CuMgAs (001) surface (P4/nmm), 19.0 Å thick layer by DFT-PBE -> average distance from each atom to its closest neighbor 2.627 Å, slab thickness d between the centres of the outermost atoms 16.41 Å, min. internuclear distance 2.558 Å
HgMg<sub>3</sub>O<sub>4</sub> (Cmmm), neutral vacant Hg site (VHg), calculated in a cell of 32 atoms by PBE+D3(BJ) -> theoretical widest band gap in the vicinity of the Fermi level 1.248 eV, theoretical gap between the highest occupied and lowest unoccupied levels 0.000 eV
Zn2SeTe (P3m1), (11-20) surface, 4.1 Å film by HSEsol -> ionization potential (IP) 6.4 eV
ZrHf<sub>4</sub>S<sub>10</sub>, ultrathin sheet by DFT-PBE -> E<sub>vac</sub> − E<sub>CBM</sub> 5.1 eV
CoTiSi (100) surface (Pnma), 12.1 Å thick layer by DFT-PBEsol -> surface energy γ 3.0 J m⁻²
europium sulfide (001) surface (Fm-3m), 8.6 Å thick layer by DFT-PBEsol (remark: doubtful) -> DOS within ~0.2 eV of E<sub>F</sub> 0.826 states/eV per atom, spin polarization near E<sub>F</sub> 84.40 %
LaSr (11-20) surface (P-6m2), 11.6 Å thick layer by DFT-PBEsol -> WF 2.6 eV
Ni<sub>2</sub>CoMn (110) surface (Pmmm), 6.2 Å thick layer by DFT-PBE (remark: doubtful) -> DOS within ~0.2 eV of E<sub>F</sub> 1.130 states/eV per atom, spin polarization near E<sub>F</sub> -59.12 %
zinc-blende mercury telluride (110) surface, 9.4 Å thick layer by SCAN (remark: doubtful: it includes the strain energy of another functional's geometry) -> surface energy γ 0.1 J m⁻²
CuCo<sub>2</sub> (P-3m1) by MACE-MPA-0 (machine-learned potential) -> c<sub>44</sub> 72.54 GPa, Poisson's ratio from the Hill-averaged bulk and shear moduli 0.287, polycrystalline longitudinal elastic wave velocity v<sub>l</sub> 5.740 km s⁻¹, isotropic aggregate V<sub>S</sub> 3.134 km s⁻¹, Debye characteristic temperature from elastic data 463.8 K
Ti2Pd3 (Cmcm), (001) surface, 9.3 Å film by rev-vdW-DF2 -> WF 4.3 eV
tetragonal nickel chromite, Sb atom occupying a Ni lattice site (SbNi), 1 out of 4 by DFT-HSE06 -> M<sub>tot</sub> per cell 19 Bohr magnetons, largest on-site spin moment 2.922 Bohr magnetons
Al<sub>5</sub>Mo (P6<sub>3</sub>22) by DFT-PBEsol -> DOS within ~0.4 eV of E<sub>F</sub> 0.206 states/eV per atom
TiGeO<sub>4</sub> (010) surface (Cmmm), 12.9 Å thick layer by DFT-PBE -> surface energy γ 0.8 J m⁻²
D019 trititanium aluminide by DFT-PBEsol -> a 5.688 Å, unit-cell parameter c 4.606 Å, ρ<sub>calc</sub> 4.389 g cm⁻³, average distance from each atom to its closest neighbor 2.799 Å, mean separation ⟨d⟩ between aluminum and its 12 closest neighbors 2.828 Å [observed: a = 5.782, c = 4.629 Å (α2, D0_19), density = 4.2 g/cm³]
Ge<sub>2</sub>Sb<sub>2</sub>S<sub>5</sub> (Cm) by DFT-r2SCAN -> ρ<sub>calc</sub> 4.221 g cm⁻³, average distance from each atom to its closest neighbor 2.484 Å, a 12.28 Å, b-axis lattice constant 5.477 Å, unit-cell parameter c 8.613 Å, lattice parameter β (conventional cell) 131.8 °